rev-vdW-DF2 gives an ordered monolayer of the phosphonic acid C11H26NO3P (R-PO(OH)2 → RPO3H* + ½ H2, R = 11-aminoundecyl) on unmodified cobalt (0001) (remark: this kind of calculation missed its lab check) a surface coverage that minimizes the energy per molecule (out of 3.17, 3.81 and 4.76) of 4.76 molecules/nm². r²SCAN ΔSCF on r²SCAN+rVV10 geometries predicts that an O atom (bonded to H and C, and to La of the surface; donating an H bond to O) of intact adsorbed hexafluoroacetylacetone (enol) on bare hexagonal La2O3(0001) (coverage 0.83 per nm²) (remark: its lab check passed, but had no case like this; the substrate's O line converged slowly; a little less sure, as it converged slowly) has an O 1s binding energy shift relative to the substrate peak of 4.19 eV and a final-state contribution to the O 1s core-level shift relative to the substrate peak of 1.77 eV.